crystal, space group, functional, result, expt.
TiTaAl2, #123, PET-MAD-S 1.6 (machine-learned potential), shear modulus (VRH average) 47.87 GPa; Young's modulus (Voigt–Reuss–Hill average) 127.7 GPa; elastic tensor component C11 238.0 GPa; elastic tensor component C12 39.32 GPa; elastic tensor component C13 101.4 GPa; elastic tensor component C33 190.4 GPa, -
NaCl-type potassium iodide, -, PBEsol, shear modulus (VRH average) 6.12 GPa; Young's modulus (Voigt–Reuss–Hill average) 15.73 GPa; elastic tensor component C11 29.64 GPa; elastic tensor component C12 3.51 GPa; elastic tensor component C44 3.48 GPa, "shear modulus = 6 GPa, Young's modulus = 14 GPa, C11 = 27.6 GPa (295 K), C12 = 4.3 GPa (rocksalt), C44 = 3.7 GPa (cubic, single crystal, 298 K)"